When a Te vacancy (VTe) in SnCdCu$_2$Te$_4$ in No. 121 (in the growth that favours it most) is calculated with r2SCAN+rVV10 with HSE06 band edges (remark: further charges may be stable), the formation energy at the VBM for charge state 0 is 1.55 eV.